| formula | space group | case | theory | remark | result |
|---|---|---|---|---|---|
| ZrNiSi2 (zirconium nickel silicide) | Cmcm, orthorhombic | (001) slab, 9.6 Å film | LDA | - | density of states within about 0.2 eV of the Fermi level 0.446 states/eV per atom |
| tetragonal Heusler FeRh2Sn (100) surface | - | 6.1 Å film | HSE03 | - | density of states within about 0.2 eV of the Fermi level 0.419 states/eV per atom; spin polarisation near the Fermi level -10.72 %; largest spin moment on one atom 3.660 μB |
| Ir2BiO6 (iridium bismuth oxide) | P-31m, trigonal | - | HSE06 | not the ground state | density of states within about 0.2 eV of the Fermi level 0.123 states/eV per atom; spin polarisation near the Fermi level -41.48 %; largest spin moment on one atom 0.703 μB |
| HfRhPdSn | F-43m | - | r2SCAN | - | density of states within about 0.2 eV of the Fermi level 0.539 states/eV per atom; mean Fermi velocity 4.151 10⁵ m/s |
| PtCu2 | P-3m1 | (10-10) surface, 4.6 Å film | r2SCAN+D3(BJ)-ATM+SOC | - | density of states within about 0.2 eV of the Fermi level 0.535 states/eV per atom |
| Mg3Sc4Hf | P4/mmm | (110) surface, 11.4 Å film | HSE06 | - | density of states within about 0.2 eV of the Fermi level 0.840 states/eV per atom |
| TaNb2Mo3 intermetallic | Cmmm, orthorhombic | (010) slab, 9.2 Å film | HISS+SOC | - | density of states within about 0.2 eV of the Fermi level 0.538 states/eV per atom |
| ScZn2Ga2 intermetallic | I4/mmm, tetragonal | (100) slab, 3.9 Å film | WC | - | density of states within about 0.2 eV of the Fermi level 0.511 states/eV per atom |
| Mg5Hf3 intermetallic | P4/mmm, tetragonal | (110) slab, 4.4 Å film | PBEsol | - | density of states within about 0.2 eV of the Fermi level 0.918 states/eV per atom |
| Sc6Zn5Si (scandium zinc silicide) | Cmmm, orthorhombic | (010) slab, 21.0 Å film | r2SCAN | - | density of states within about 0.2 eV of the Fermi level 0.821 states/eV per atom |
| Ti5Sb (titanium antimonide) | Cmmm, orthorhombic | (010) slab, 13.0 Å film | HSE06 | - | density of states within about 0.2 eV of the Fermi level 0.941 states/eV per atom |
| NbWSSe3 | Pmn2_1, orthorhombic | free-standing 2D crystal, 3 layers | HSE06+D3(BJ) | - | density of states within about 0.2 eV of the Fermi level 0.316 states/eV per atom |